BiKTe2 (R-3m), under biaxial strain of -0.8% in the (0001) plane; PBE; mean electron effective mass 0.15 electron masses
ordered Cd0.5Zn0.5WO4 (P2); TPSS (remark: doubtful); mean electron effective mass 1.98 electron masses
ScGe2SbSe5 (P3m1); vdW-DF; mean electron effective mass 0.41 electron masses
ordered Hf0.25Ti0.75O2 (C222); PBEsol; mean electron effective mass 0.66 electron masses
ordered MoS0.5Se1.5 (P3m1), +2% biaxial strain parallel to (0001), zero out-of-plane strain; GFN1-xTB (tight binding) (remark: doubtful: it relaxed to a cell whose proportions differ from the given one's by over 8%); mean electron effective mass 0.88 electron masses
Y2GeSiO7 (Cm), uniaxial strain ∥ [001]: +3%; PBE; mean electron effective mass 0.50 electron masses
4H-silicon carbide, under biaxial strain of -3% in the (0001) plane; PBE; mean electron effective mass 0.34 electron masses [experimental value: unstrained SiC (4H, P63mc): electron mass 0.36 m_e (300 K)]
GeTi3O8 (Pmmm); r2SCAN; mean electron effective mass 0.68 electron masses